First-principles data

formula	symmetry	system	functional	remark	result
LaPbSbO$_{6}$ (11-20)	P312, #149	5.5-Å-thick slab	HISS	-	calculated smallest direct gap 3.872 eV
hexagonal perovskite RbCoCl3	P63/mmc	(11-20) surface, 10.4 Å film	HISS	doubtful: this k-mesh is coarse for a metal	electron affinity 3.0 eV